First-principles data

Ta$_2$O$_3$(SeO$_3$)$_2$ [P2$_1$/c, no. 14] by r²SCAN → electron effective mass for density of states calculations 9.8 m_e, conduction-band effective DOS at 300 K 7.6e+20 cm^-3, E$_{CB2}$ − E$_{CB1}$ 0.00 eV, effective mass (holes) 11 m_e, DOS effective mass m*$_{DOS}$ (holes) 16 m_e, effective density of states in the valence band at 300 K 1.6e+21 cm^-3
Ga$_2$AlSb$_3$ [I-4m2, no. 119] by r2SCAN+rVV10 → electron effective mass for density of states calculations 0.11 m_e, conduction-band effective DOS at 300 K 9.7e+17 cm^-3, E$_{CB2}$ − E$_{CB1}$ 0.23 eV, effective mass (holes) 0.31 m_e, DOS effective mass m*$_{DOS}$ (holes) 0.98 m_e, effective density of states in the valence band at 300 K 2.4e+19 cm^-3
Fr$_4$PoSe [P4/mmm, no. 123] by r2SCAN+rVV10 → electron effective mass for density of states calculations 0.26 m_e, conduction-band effective DOS at 300 K 3.3e+18 cm^-3, E$_{CB2}$ − E$_{CB1}$ 1.04 eV, effective mass (holes) 2.5 m_e, DOS effective mass m*$_{DOS}$ (holes) 5.7 m_e, effective density of states in the valence band at 300 K 3.4e+20 cm^-3
MgHfNi$_2$Bi$_2$ [I-42d, no. 122] by r²SCAN → electron effective mass for density of states calculations 1.9 m_e, conduction-band effective DOS at 300 K 6.3e+19 cm^-3, E$_{CB2}$ − E$_{CB1}$ 0.00 eV, effective mass (holes) 0.22 m_e, DOS effective mass m*$_{DOS}$ (holes) 0.22 m_e, effective density of states in the valence band at 300 K 2.5e+18 cm^-3
Cs$_2$Tb$_6$N$_2$Te$_7$ [C2/m, no. 12] by r2SCAN+rVV10 → electron effective mass for density of states calculations 0.69 m_e, conduction-band effective DOS at 300 K 1.4e+19 cm^-3, E$_{CB2}$ − E$_{CB1}$ 0.19 eV, effective mass (holes) 0.36 m_e, DOS effective mass m*$_{DOS}$ (holes) 0.54 m_e, effective density of states in the valence band at 300 K 9.9e+18 cm^-3
aluminium selenide [Cc, no. 9] by r²SCAN → electron effective mass for density of states calculations 0.25 m_e, conduction-band effective DOS at 300 K 3.2e+18 cm^-3, E$_{CB2}$ − E$_{CB1}$ 0.43 eV, effective mass (holes) 1.4 m_e, DOS effective mass m*$_{DOS}$ (holes) 3.1 m_e, effective density of states in the valence band at 300 K 1.3e+20 cm^-3
AuScOSe [P222$_1$, no. 17] by r²SCAN → electron effective mass for density of states calculations 2.2 m_e, conduction-band effective DOS at 300 K 8.4e+19 cm^-3, E$_{CB2}$ − E$_{CB1}$ 0.12 eV, effective mass (holes) 0.73 m_e, DOS effective mass m*$_{DOS}$ (holes) 1.5 m_e, effective density of states in the valence band at 300 K 4.6e+19 cm^-3
C$_{14}$H$_{10}$Br$_2$CuN$_4$ [P2$_1$/c, no. 14] by r2SCAN+rVV10 → electron effective mass for density of states calculations 13 m_e, conduction-band effective DOS at 300 K 1.1e+21 cm^-3, separation between the lowest conduction band and the next one of the same spin 0.00 eV, effective mass (holes) 11 m_e, DOS effective mass m*$_{DOS}$ (holes) 6.6 m_e, effective density of states in the valence band at 300 K 4.3e+20 cm^-3
K$_2$BaUF$_8$ [I-4m2, no. 119] by r2SCAN+U → electron effective mass for density of states calculations 32 m_e, conduction-band effective DOS at 300 K 4.5e+21 cm^-3, separation between the lowest conduction band and the next one of the same spin 0.00 eV, energy of the opposite-spin conduction band minimum above the CBM 1.08 eV, DOS effective mass m*$_{DOS}$ (holes) 29 m_e, effective density of states in the valence band at 300 K 3.9e+21 cm^-3
CsK$_3$Ag$_2$P$_2$ [Pm, no. 6] by r2SCAN+rVV10 → electron effective mass for density of states calculations 0.43 m_e, conduction-band effective DOS at 300 K 7.1e+18 cm^-3, E$_{CB2}$ − E$_{CB1}$ 0.52 eV, effective mass (holes) 5.6 m_e, DOS effective mass m*$_{DOS}$ (holes) 9.0 m_e, effective density of states in the valence band at 300 K 6.8e+20 cm^-3
KCdAsCl6 [P312] by r2SCAN+rVV10 → electron effective mass for density of states calculations 2.4 m_e, conduction-band effective DOS at 300 K 9.1e+19 cm^-3, E$_{CB2}$ − E$_{CB1}$ 0.28 eV, effective mass (holes) 8.8 m_e, DOS effective mass m*$_{DOS}$ (holes) 11 m_e, effective density of states in the valence band at 300 K 9e+20 cm^-3
K$_2$Cu(SO$_4$)$_2$·6H$_2$O [P2$_1$/c, no. 14] by r²SCAN → electron effective mass for density of states calculations 14 m_e, conduction-band effective DOS at 300 K 1.3e+21 cm^-3, separation between the lowest conduction band and the next one of the same spin 0.00 eV, energy of the opposite-spin conduction band minimum above the CBM 3.09 eV, effective mass (holes) 48 m_e, DOS effective mass m*$_{DOS}$ (holes) 12 m_e
Rb2Y2SeS3 [P3m1] by r2SCAN+rVV10 → electron effective mass for density of states calculations 1.4 m_e, conduction-band effective DOS at 300 K 4e+19 cm^-3, E$_{CB2}$ − E$_{CB1}$ 0.23 eV, effective mass (holes) 0.98 m_e, DOS effective mass m*$_{DOS}$ (holes) 2.3 m_e, effective density of states in the valence band at 300 K 8.9e+19 cm^-3
BaSmCuO$_2$(BO$_3$) [P4bm, no. 100] by r²SCAN → electron effective mass for density of states calculations 1.8 m_e, conduction-band effective DOS at 300 K 6.1e+19 cm^-3, separation between the lowest conduction band and the next one of the same spin 3.49 eV, effective mass (holes) 0.58 m_e, DOS effective mass m*$_{DOS}$ (holes) 2.4 m_e, effective density of states in the valence band at 300 K 9.2e+19 cm^-3
BaLaAuSe$_3$ [P2$_1$/m, no. 11] by r2SCAN+rVV10 → electron effective mass for density of states calculations 0.56 m_e, conduction-band effective DOS at 300 K 1.1e+19 cm^-3, E$_{CB2}$ − E$_{CB1}$ 0.10 eV, effective mass (holes) 1.0 m_e, DOS effective mass m*$_{DOS}$ (holes) 2.8 m_e, effective density of states in the valence band at 300 K 1.2e+20 cm^-3
Rb6GeBr8 [R-3] by r2SCAN+rVV10 → electron effective mass for density of states calculations 6.7 m_e, conduction-band effective DOS at 300 K 4.4e+20 cm^-3, E$_{CB2}$ − E$_{CB1}$ 0.03 eV, effective mass (holes) 13 m_e, DOS effective mass m*$_{DOS}$ (holes) 7.2 m_e, effective density of states in the valence band at 300 K 4.8e+20 cm^-3
Na$_2$GaF$_5$ [Cmcm, no. 63] by r²SCAN → electron effective mass for density of states calculations 0.60 m_e, conduction-band effective DOS at 300 K 1.2e+19 cm^-3, E$_{CB2}$ − E$_{CB1}$ 1.08 eV, effective mass (holes) 9.9 m_e, DOS effective mass m*$_{DOS}$ (holes) 14 m_e, effective density of states in the valence band at 300 K 1.3e+21 cm^-3
CsSb$_2$F$_7$ [C2/c, no. 15] by r²SCAN → electron effective mass for density of states calculations 1.8 m_e, conduction-band effective DOS at 300 K 6.3e+19 cm^-3, E$_{CB2}$ − E$_{CB1}$ 0.68 eV, effective mass (holes) 3.3 m_e, DOS effective mass m*$_{DOS}$ (holes) 3.0 m_e, effective density of states in the valence band at 300 K 1.3e+20 cm^-3
CuScSe2 [C2/m] by r²SCAN → electron effective mass for density of states calculations 2.6 m_e, conduction-band effective DOS at 300 K 1.1e+20 cm^-3, E$_{CB2}$ − E$_{CB1}$ 0.16 eV, effective mass (holes) 0.60 m_e, DOS effective mass m*$_{DOS}$ (holes) 0.65 m_e, effective density of states in the valence band at 300 K 1.3e+19 cm^-3
Cs3UCl7 [Cm] by r2SCAN+U → electron effective mass for density of states calculations 12 m_e, conduction-band effective DOS at 300 K 1e+21 cm^-3, separation between the lowest conduction band and the next one of the same spin 0.22 eV, energy of the opposite-spin conduction band minimum above the CBM 1.07 eV, DOS effective mass m*$_{DOS}$ (holes) 15 m_e, effective density of states in the valence band at 300 K 1.4e+21 cm^-3
BiSbSeBr [R-3m] by r2SCAN+rVV10 → electron effective mass for density of states calculations 0.26 m_e, conduction-band effective DOS at 300 K 3.3e+18 cm^-3, E$_{CB2}$ − E$_{CB1}$ 0.36 eV, effective mass (holes) 1.5 m_e, DOS effective mass m*$_{DOS}$ (holes) 5.2 m_e, effective density of states in the valence band at 300 K 3e+20 cm^-3
FrCuPuSe$_3$ [Cmcm, no. 63] by r2SCAN+rVV10 → electron effective mass for density of states calculations 7.3 m_e, conduction-band effective DOS at 300 K 5e+20 cm^-3, separation between the lowest conduction band and the next one of the same spin 0.00 eV, effective mass (holes) 2.4 m_e, DOS effective mass m*$_{DOS}$ (holes) 3.8 m_e, effective density of states in the valence band at 300 K 1.9e+20 cm^-3
Tl$_2$CmP$_2$S$_7$ [C2/m, no. 12] by r2SCAN+rVV10 → electron effective mass for density of states calculations 1.8 m_e, conduction-band effective DOS at 300 K 5.9e+19 cm^-3, separation between the lowest conduction band and the next one of the same spin 0.06 eV, effective mass (holes) 1.2 m_e, DOS effective mass m*$_{DOS}$ (holes) 2.7 m_e, effective density of states in the valence band at 300 K 1.1e+20 cm^-3
MnFe$_2$I$_8$ [C2/m, no. 12] by r2SCAN+U+rVV10 → electron effective mass for density of states calculations 3.6 m_e, conduction-band effective DOS at 300 K 1.7e+20 cm^-3, separation between the lowest conduction band and the next one of the same spin 0.05 eV, effective mass (holes) 5.3 m_e, DOS effective mass m*$_{DOS}$ (holes) 4.2 m_e, effective density of states in the valence band at 300 K 2.1e+20 cm^-3